Calculated properties

DFT-r2SCAN gives a Ga atom (bonded to 4 O; 3.36 Å from the defect) at interstitial H (charge -1; as H on metal; nearest metals Ga at 1.5 Å, Ga at 2.5 Å, Ga at 2.6 Å, Zn at 3.2 Å and Ga at 3.4 Å) in amorphous InGaZnO4 of low density (5.53 g/cm³) (remark: not checked against measurements; a learned potential made the glass; usually not the lowest form at this charge; includes a lasting rearrangement of the glass; without the cell's charged background, about 0.2 eV higher per unit of positive charge; with the core hole its sign may differ) an initial-state contribution to the Ga 1s binding energy shift from the average over Ga atoms in the defect-free film of 0.36 eV and an initial-state Ga 1s core-level binding energy shift relative to the same atom in the defect-free structure of 0.37 eV.